Simulation summary

## Eu2PdTl (P4/mmm, #123)
r2SCAN results
density: 9.45 g/cm3
decomposition energy (negative if stable): 53 meV/atom
cohesive energy per atom: 3.20 eV/atom
electronic DOS g(E_F): 0.93 per eV per atom

## wurtzite MnO
r2SCAN results
density: 4.58 g/cm3
cohesive energy per atom: 4.94 eV/atom
experimental value: MnO (Fm-3m): cohesive energy = 915.1 kJ/mol (enthalpy of atomisation at 298 K); MnO (manganosite, cubic, Fm-3m): density = 5.37 g/cm³

## V2GeC MAX phase
r2SCAN results
density: 6.60 g/cm3
cohesive energy per atom: 5.75 eV/atom
electronic DOS g(E_F): 0.621 per eV per atom
experimental value: density = 6.49 g/cm³ (theoretical density from lattice parameters)

## CaBe2Sb2 (P-3m1)
r²SCAN+rVV10 results
density: 4.57 g/cm3
cohesive energy per atom: 3.51 eV/atom